DFT results

- reaction Hf(MeCp)2* + H* → Hf(MeCp)* + MeCpH* on Si-terminated HfSi(210) (axes b < c < a), MeCpH: 1-methylcyclopentadiene: RPBE//rev-vdW-DF2 (remark: a lower minimum lies just before the saddle; only an estimate, as no saddle converged) activation energy relative to the separately adsorbed reactants 0.27 eV
- amorphous Ga-Zn oxide (Ga:Zn = 1:1), O atom (bonded to 3 Ga; 2.94 Å from the defect) at interstitial H (charge -1; as H on metal; nearest metals Zn at 1.7 Å, Ga at 1.8 Å, Zn at 3.1 Å, Zn at 3.2 Å and Ga at 3.2 Å): DFT-r2SCAN (remark: not checked against measurements; a learned potential made the glass; usually not the lowest form at this charge; without the cell's charged background, about 0.2 eV higher per unit of positive charge; with the core hole its sign may differ) initial-state O 1s core-level binding energy shift relative to the O average in the defect-free film 0.10 eV, O 1s binding energy shift without final-state effects, relative to the same atom in the absence of the defect -0.21 eV
- hafnium zirconate (HfZrO4) (Pc), nitrogen substitutional on oxygen, O site, 2 Hf + 1 Zr neighbours at a mean 2.11 Å, net moment 1 μB at charge 0 and 0 μB at charge -1, metastable form at charge -1: DD-r²SCAN (remark: one charge is never the lowest (negative U); the host also self-traps holes; such barriers missed their lab check, and real ones can be far lower) ΔEb for h⁺ capture (Marcus), initial charge state -1 0.42 eV
- barium-doped HfO2, monoclinic P21/c polymorph, 6.25% cation-site substitution, 3.12% of O sites vacant as compensation, in-plane cell vectors of the polar phase's (001) plane scaled by +2% biaxial strain, own orientation of lowest energy, one special quasi-random Hf30Ba2O62 cell: r²SCAN+rVV10 (remark: the monoclinic phase is strongly distorted) average bond length of Hf 2.114 Å
- amorphous SiO2 on amorphous InGaZnO4, O atom (bonded to 1 Ga at 1.89 Å, 1 W at 1.90 Å and 1 In at 2.22 Å; bonded to the added W; 6.3 Å into the amorphous InGaZnO4 from the other interface) at W on Ga's site with added H (charge +3; spin moment 1 μB; 6.8 Å into the amorphous InGaZnO4 from the interface) in a stack: r²SCAN ΔSCF on HSE06 geometries (remark: atoms' shifts narrowly missed their lab check; one small model of the interface; the mean of any spin-split line; includes a wider rearrangement of the stack; an unsure alignment) ΔEB(O 1s) referenced to the average line position inside the a-InGaZnO4 layer without the defect 1.42 eV
- amorphous InGaO_x (In/Ga = 1/5), In atom (bonded to 6 O; 3.61 Å from the defect) at interstitial H (charge -1; as H on metal; nearest metals In at 1.7 Å, Ga at 2.3 Å, Ga at 2.7 Å, Ga at 2.9 Å and Ga at 3.0 Å): LAK on r²SCAN geometries (remark: such values missed their lab check, which had only other elements; a learned potential made the glass; usually not the lowest form at this charge; includes a lasting rearrangement of the glass) C_Q(¹¹⁵In) -153 MHz
- isolated Co adatom on Cu(100) whose top layer contains Ag at a fraction of 1/4: RPBE (remark: not checked against measurements; the added element's arrangement is assumed) activation energy for adatom hopping along the easiest direction 0.596 eV
- a-HfO2/a-InGaZn4O7 stack, Si on Zn's site with added H (charge +3; 3.7 Å into the amorphous InGaZn4O7 from the interface; nearest its centre are H at 1.4 Å, Si at 1.4 Å and O at 1.6 Å) in a stack: PBEsol on HSE06 geometries (remark: atoms' shifts narrowly missed their lab check; one small model of the interface; includes a wider rearrangement of the stack) defect-induced Ga 2p BE shift in the initial-state approximation (one atom, 3.6 Å from the defect center) 0.69 eV, defect-induced O 1s BE shift in the initial-state approximation (one atom, 3.6 Å from the defect center) 0.58 eV, defect-induced Zn 2p BE shift in the initial-state approximation (one atom, 3.9 Å from the defect center) 0.69 eV, defect-induced O 1s BE shift in the initial-state approximation (one atom, 4.2 Å from the defect center) 0.69 eV, defect-induced Zn 2p BE shift in the initial-state approximation (one atom, 4.4 Å from the defect center) 0.52 eV
- bare Ru(0001), C atom (bonded to H and 2 C, and to 2 Ru of the surface) of intact adsorbed Mo(C6H6)2, coverage 0.99 per nm²: RPBE ΔSCF on r²SCAN+rVV10 geometries (remark: its lab check passed, but had no case like this; partly dissociated, with a bond stretched by over 18%; at best metastable, as a reacted form is lower) BE(C 1s) relative to the Fermi edge with single-line experimental calibration 284.67 eV
- interstitial Nb inside the layer in free-standing monolayer 2H-MoS2: r²SCAN+rVV10 (remark: the same atoms are lower as another defect; not checked against measurements) neutral defect formation energy referenced to bcc Nb 4.15 eV
- monoclinic (P21/c) ZrO2 with Tb on 18.8% of the cation sites and compensating vacancies on 4.69% of the O sites, stress-free, one quasi-random Zr26Tb6O61 cell: DFT (LDA) mean static relative permittivity at constant strain 18.6, ε_min^S (static, smallest principal value) 16.5, intermediate principal static κ at fixed strain 19.1, largest eigenvalue of the static dielectric tensor at fixed strain 20.3
- initially bare 4H-SiC(11-20) after adsorption of 7.5 Cl per nm², removal of one surface atom as CCl4(g), simulation cell with a 1.07 nm² cross-section parallel to the surface: RPBE//r²SCAN+rVV10 (remark: not checked against measurements; an upper bound) E_removal (easiest site found, any ligands from the surface) 5.86 eV